First-principles data

PBEsol run on OH-terminated α-cristobalite SiO2(101) with 4.9 single Si-OH groups per nm², band of the symmetric C-H stretch of CH3 bonded to C (one mode per cell) at the reacting site after the step O-MoCl4* + BEt3 → O-MoEtCl3* + BEt2Cl (earlier: MoCl5 binds at O-H and loses Cl as HCl), in-plane cell area of 1.6 nm² (remark: such values missed their lab check in r2SCAN+rVV10; the product may have lower forms) finished: harmonic wavenumber = 2917 cm-1